free-standing HfO2 slab (parent phase: monoclinic P21/c, orientation: (-101), cation layers: 8), surface loading of 2 H2O for every 35 Å² of each face by r2SCAN+rVV10 (remark: not checked against measurements; sensitive to the arrangement of H) → absolute vacuum-level difference between the two surfaces 0.00 eV, ionisation energy change ΔIE from the bare film (bulk band-edge reference, two-face average) -0.49 eV
free-standing (100) slab of tetragonal (P42/nmc) ZrO2 with 8 cation layers, H2O adsorbed on both surfaces at 3 per 37 Å² each, indexed to lattice parameters 3.6, 3.6 and 5.2 Å by r2SCAN on r2SCAN+rVV10 geometries (remark: not checked against measurements; some molecules are loosely bound and turn easily; sensitive to the arrangement of H) → absolute vacuum-level difference between the two surfaces 0.01 eV
free-standing Hf0.5Zr0.5O2 slab (parent phase: monoclinic P21/c, orientation: (001), cation layers: 6), Hf and Zr on alternate atomic planes, top and bottom surfaces each with 2 O exchanged for 2 NH per 27 Å² cell by r2SCAN+rVV10 (remark: not checked against measurements; sensitive to the arrangement of H) → absolute vacuum-level difference between the two surfaces 0.41 eV, ionisation energy change ΔIE from the bare film (bulk band-edge reference, two-face average) -1.67 eV